First-principles data

formula; space group; system; method; remark; result
K3Sb7O9S3; P63; -; r2SCAN; -; enthalpy of formation -1.34 eV atom⁻¹
(320) ordered BeTe0.5Se0.5 surface; #33; -; r2SCAN+rVV10; -; IP 5.89 eV
ordered GaSb0.5P0.5; #122; temperature: 600, bands: hse06, carriers: electrons, doping: 19; r2SCAN's bands fitted to HSE06's (with spin-orbit coupling); -; Eg used (HSE06+SOC) 1.54 eV
(001) Ce2CdN2Se2 surface; #137; -; r2SCAN; may be polar; E_surf 1.57 J/m^2